Pb2TeS (space group P4/mmm) was studied in HSE06 (remark: doubtful: it includes the strain energy of another functional's geometry), where its formation energy referenced to the Fm3̄m phases of PbS and PbTe equals 93.50 meV per atom.